Simulation summary

When Ra2GdNbO6 (Fm-3m) is calculated with r²SCAN, the N_V (300 K) is 1.6e+20 cm⁻³, the ΔE to next VB (same spin) is 0.00 eV and the separation of the valence-band edges of the two spin channels is 0.11 eV.
When Na2PuCl5 (Cmcm) is calculated with r²SCAN+rVV10, the N_V (300 K) is 1.5e+21 cm⁻³, the ΔE to next VB (same spin) is 0.00 eV and the separation of the valence-band edges of the two spin channels is 2.21 eV.
We ran r²SCAN on K3AmSb2O6 (P-3m1) and found that its N_V (300 K) is 6.3e+20 cm⁻³, its ΔE to next VB (same spin) is 0.00 eV and its separation of the valence-band edges of the two spin channels is 1.93 eV.
We ran r²SCAN+rVV10 on NpGe2F8 (C2/m) and found that its N_V (300 K) is 1.2e+21 cm⁻³, its ΔE to next VB (same spin) is 0.05 eV and its separation of the valence-band edges of the two spin channels is 0.18 eV.
When WO2 (Fm-3m) is calculated with r²SCAN+U, the N_V (300 K) is 1.2e+20 cm⁻³, the ΔE to next VB (same spin) is 0.94 eV and the separation of the valence-band edges of the two spin channels is 1.35 eV.
We ran r²SCAN+U on HoMnO3 (P63cm) and found that its N_V (300 K) is 3.3e+20 cm⁻³, its ΔE to next VB (same spin) is 0.00 eV and its separation of the valence-band edges of the two spin channels is 0.47 eV.
When K3YU2Te6 (C2/m) is calculated with r²SCAN+rVV10, the N_V (300 K) is 6.6e+20 cm⁻³, the ΔE to next VB (same spin) is 0.00 eV and the separation of the valence-band edges of the two spin channels is 1.42 eV.
We ran r²SCAN+U+rVV10 on KHgNiCl6 (C2) and found that its N_V (300 K) is 1.5e+20 cm⁻³, its ΔE to next VB (same spin) is 0.12 eV and its separation of the valence-band edges of the two spin channels is 0.11 eV.
We ran r²SCAN+U on VO2 (P-1) and found that its N_V (300 K) is 5e+20 cm⁻³, its ΔE to next VB (same spin) is 0.01 eV and its separation of the valence-band edges of the two spin channels is 1.67 eV.
When CsNiSbCl6 (P312) is calculated with r²SCAN+U+rVV10, the N_V (300 K) is 1.3e+21 cm⁻³, the ΔE to next VB (same spin) is 0.95 eV and the separation of the valence-band edges of the two spin channels is 0.06 eV.
When NiPt(BO3)2 (R-3) is calculated with r²SCAN+U, the N_V (300 K) is 5.2e+20 cm⁻³, the ΔE to next VB (same spin) is 0.23 eV and the separation of the valence-band edges of the two spin channels is 0.01 eV.
When Ce2ZrSe5 (Pnma) is calculated with r²SCAN, the N_V (300 K) is 4.3e+20 cm⁻³, the ΔE to next VB (same spin) is 0.00 eV and the separation of the valence-band edges of the two spin channels is 0.36 eV.
When MgV3O4F4 (Pm) is calculated with r²SCAN+U, the N_V (300 K) is 5.5e+20 cm⁻³, the ΔE to next VB (same spin) is 0.02 eV and the separation of the valence-band edges of the two spin channels is 2.34 eV.
When C9H12CuN4O6 (P-1) is calculated with r²SCAN+rVV10, the N_V (300 K) is 1e+21 cm⁻³, the ΔE to next VB (same spin) is 0.00 eV and the separation of the valence-band edges of the two spin channels is 0.11 eV.
When PuHBr4 (P-1) is calculated with r²SCAN+rVV10, the N_V (300 K) is 1.7e+21 cm⁻³, the ΔE to next VB (same spin) is 0.00 eV and the separation of the valence-band edges of the two spin channels is 1.71 eV.
We ran r²SCAN+rVV10 on NaTl2NpS4 (P2/m) and found that its N_V (300 K) is 1.4e+19 cm⁻³, its ΔE to next VB (same spin) is 0.66 eV and its separation of the valence-band edges of the two spin channels is 0.19 eV.
When Ca2HfVO6 (P2_1/c) is calculated with r²SCAN+U, the N_V (300 K) is 4e+20 cm⁻³, the ΔE to next VB (same spin) is 0.00 eV and the separation of the valence-band edges of the two spin channels is 1.59 eV.
We ran r²SCAN+U+rVV10 on Cs2Tl2MnCl6 (C2/m) and found that its N_V (300 K) is 8.4e+19 cm⁻³, its ΔE to next VB (same spin) is 0.26 eV and its separation of the valence-band edges of the two spin channels is 0.48 eV.
When Li2PbUCl8 (P-1) is calculated with r²SCAN+U, the N_V (300 K) is 2.4e+20 cm⁻³, the ΔE to next VB (same spin) is 0.02 eV and the separation of the valence-band edges of the two spin channels is 0.55 eV.
We ran r²SCAN on In2ZrF11 (Ibam) and found that its N_V (300 K) is 3.4e+20 cm⁻³, its ΔE to next VB (same spin) is 0.00 eV and its separation of the valence-band edges of the two spin channels is 0.04 eV.
We ran r²SCAN on BiCmV2O8 (I-4m2) and found that its N_V (300 K) is 3e+20 cm⁻³, its ΔE to next VB (same spin) is 0.02 eV and its separation of the valence-band edges of the two spin channels is 0.49 eV.
When Fe2InSnO6 (P1) is calculated with r²SCAN+U, the N_V (300 K) is 1.3e+21 cm⁻³, the ΔE to next VB (same spin) is 1.70 eV and the separation of the valence-band edges of the two spin channels is 1.02 eV.
When MnSeO4·5H2O (P-1) is calculated with r²SCAN+U+rVV10, the N_V (300 K) is 5e+20 cm⁻³, the ΔE to next VB (same spin) is 0.15 eV and the separation of the valence-band edges of the two spin channels is 2.07 eV.
When VCl4 (P-1) is calculated with r²SCAN+U+rVV10, the N_V (300 K) is 2.2e+20 cm⁻³, the ΔE to next VB (same spin) is 0.00 eV and the separation of the valence-band edges of the two spin channels is 1.69 eV.
We ran r²SCAN+U on La3Fe4CmO12 (Pm) and found that its N_V (300 K) is 5.3e+19 cm⁻³, its ΔE to next VB (same spin) is 0.02 eV and its separation of the valence-band edges of the two spin channels is 0.04 eV.
We ran r²SCAN on NbCoRuSn (F-43m) and found that its N_V (300 K) is 4.1e+20 cm⁻³, its ΔE to next VB (same spin) is 0.00 eV and its separation of the valence-band edges of the two spin channels is 0.14 eV.
We ran r²SCAN+rVV10 on LiBaNpSe3 (Cmcm) and found that its N_V (300 K) is 5e+19 cm⁻³, its ΔE to next VB (same spin) is 0.00 eV and its separation of the valence-band edges of the two spin channels is 1.54 eV.
We ran r²SCAN+U on Ba3MnMo2O9 (C2) and found that its N_V (300 K) is 2e+20 cm⁻³, its ΔE to next VB (same spin) is 0.04 eV and its separation of the valence-band edges of the two spin channels is 0.48 eV.
When Na3AmBr6 (R3) is calculated with r²SCAN+rVV10, the N_V (300 K) is 2.7e+20 cm⁻³, the ΔE to next VB (same spin) is 0.00 eV and the separation of the valence-band edges of the two spin channels is 1.05 eV.
When KNaVO3 (C2/c) is calculated with r²SCAN+U, the N_V (300 K) is 6.5e+20 cm⁻³, the ΔE to next VB (same spin) is 0.00 eV and the separation of the valence-band edges of the two spin channels is 1.83 eV.
When BaUS3 (Imma) is calculated with r²SCAN+rVV10, the N_V (300 K) is 1.9e+20 cm⁻³, the ΔE to next VB (same spin) is 0.00 eV and the separation of the valence-band edges of the two spin channels is 1.47 eV.
When K3La3PuO8 (R-3m) is calculated with r²SCAN, the N_V (300 K) is 3.2e+20 cm⁻³, the ΔE to next VB (same spin) is 0.01 eV and the separation of the valence-band edges of the two spin channels is 1.88 eV.